First-principles data

Compound; Symmetry; Theory; Remark; Excess enthalpy over a mechanical mixture of Pm-3m Mg3ZnS4 and Pm-3m Mg3ZnSe4 [meV/atom]
Mg3ZnSeS3; Pm-3m; PW91; doubtful: it includes the strain energy of another functional's geometry; 27.89